TASK on r²SCAN+rVV10 geometries run on short-circuited TiN(111)/Pca2_1-Hf0.5Zr0.5O2(001)/TiN(111) heterostructure with each electrode terminated by its Ti plane, 8 cation planes thick, ordered alloy, rock-salt TiN strained to fit the film, abrupt single-domain model, polarization counted from cubic fluorite, with Mo in place of the metal of the electrode's first plane at its top interface, at the top electrode (remark: the same calculation in r2SCAN+rVV10 missed its lab check; includes any change in the interface's bonding) finished: change in electron Schottky barrier height on polarization reversal (P away from minus toward the electrode) = -0.64 eV
LDA on r²SCAN+rVV10 geometries run on short-circuited RhAl(110)/Hf0.5Zr0.5O2(001)/RhAl(110) capacitor with a ferroelectric Pca2_1 film, single-domain ordered-alloy film of 8 cation layers, abrupt interfaces, CsCl-type RhAl coherently strained to the film, cubic fluorite as the polarization reference (remark: the same calculation in r2SCAN+rVV10 missed its lab check; includes any change in the interface's bonding) finished: change in electron Schottky barrier height on polarization reversal (P away from minus toward the electrode) = -0.66 eV
LDA on r²SCAN+rVV10 geometries run on a shorted capacitor of wurtzite Al0.67Sc0.33N (0001) between Ti-ended TiN(111) electrodes, 8 cation planes thick, ordered alloy with zigzag chains of the rarer cation, rock-salt TiN strained to fit the film, abrupt single-domain model, with Nb in place of the metal of the electrode's first plane at its top interface, at the top electrode (remark: the same calculation in r2SCAN+rVV10 missed its lab check; the electrode is strained by up to 5.6%; includes any change in the interface's bonding) finished: change in electron Schottky barrier height on polarization reversal (P away from minus toward the electrode) = -0.83 eV
PBEsol with a finer k-mesh on r²SCAN+rVV10 geometries run on a shorted capacitor of polar (Pca21) Hf0.5Zr0.5O2 (111) between Pt(111) electrodes, 6 cation planes thick, ordered alloy, fcc Pt strained to fit the film, abrupt single-domain model, polarization counted from cubic fluorite, with La in place of all the outermost cations and 1/2 O removed for each outermost cation at its top interface, at the bottom electrode (remark: the same calculation in r2SCAN+rVV10 missed its lab check; an electrode reconstructed; includes any change in the interface's bonding) finished: change in electron Schottky barrier height on polarization reversal (P away from minus toward the electrode) = 0.09 eV